{"formula": "H at the Σ5 (001) twist grain boundary in fcc Cu", "case": "one solute atom per 0.64 nm²", "xc": "DFT (PBEsol)", "remark": "the same calculation in r2SCAN missed its lab check", "impurity segregation energy at the preferred site with respect to an interstitial position in bulk Cu (negative = exothermic) [eV]": -0.13}
{"formula": "B at the Cu/TiN coincidence phase boundary with (111) planes facing each other and N-terminated TiN", "case": "A = 0.66 nm² per solute, coincidence lattice of 4:3 surface meshes, azimuthal rotation 30°, TiN strained by -2.4% and -2.4%", "xc": "DFT (r2SCAN)", "remark": "not checked against measurements; an idealized interface, with no sites tried inside the TiN", "impurity segregation energy at the preferred site with respect to an interstitial position in bulk Cu (negative = exothermic) [eV]": -1.48}